Formula  Space group  Theory  Result
Cd₇In₂Te₁₀  C2  r2SCAN+rVV10, averaged at 300 K  average effective mass of holes 0.94 m_e
SbB₃O₆  C2  a calculation of effective masses (r2SCAN on HSE06's structure, without spin-orbit coupling)  average effective mass of holes 2.81 m_e; electron DOS mass 1.01 m_e; m*e along the lightest axis 0.66 m_e; heaviest principal electron mass 1.49 m_e; energy separation to the next conduction band at the CBM 1.82 eV; density of states effective mass of holes mdh 5.05 m_e
ScSeBr  Pmmn  r2SCAN+D4, averaged at 300 K  average effective mass of holes 0.60 m_e
InSb2S4Cl  C2/m  r2SCAN+rVV10, averaged at 300 K  average effective mass of holes 1.31 m_e
LiInSe  Aem2  r2SCAN, averaged at 300 K  average effective mass of holes 0.42 m_e
chalcopyrite AGSe  -  r2SCAN+D4, averaged at 300 K  average effective mass of holes 0.57 m_e
ZnSnP2  Pmc21  a calculation of effective masses (r2SCAN on HSE06's structure, without spin-orbit coupling)  average effective mass of holes 0.62 m_e; electron DOS mass 0.22 m_e; m*e along the lightest axis 0.14 m_e; heaviest principal electron mass 0.24 m_e; energy separation to the next conduction band at the CBM 0.12 eV; density of states effective mass of holes mdh 0.80 m_e
Cs₃Ag₂Ge₂Cl₉  Cm  r2SCAN, averaged at 300 K  average effective mass of holes 0.39 m_e
AsSeI  P21/c  r2SCAN+rVV10, averaged at 300 K  average effective mass of holes 2.113 m_e
Ca₄GeS₅  P2₁/m  r2SCAN+rVV10, averaged at 300 K  average effective mass of holes 0.58 m_e
ZnWN₂  R3m  r2SCAN+rVV10, averaged at 300 K  average effective mass of holes 0.52 m_e
K₂RuSnH₆  Fm3̄m  a calculation of effective masses (r2SCAN on HSE06's structure, without spin-orbit coupling)  average effective mass of holes 0.52 m_e; electron DOS mass 4.29 m_e; m*e along the lightest axis 0.30 m_e; heaviest principal electron mass 0.30 m_e; energy separation to the next conduction band at the CBM 0.76 eV; density of states effective mass of holes mdh 0.99 m_e